DFT results

According to r2SCANh, Pb8Ti15MoO40 [Pm] has a net magnetization of 0.0 μ_B/atom.
According to r2SCAN, TbLu3Fe4Si8 (terbium lutetium iron silicide) [Pmm2, orthorhombic] (remark: 4f moments left out) has a net magnetization of 0.0 μ_B/atom.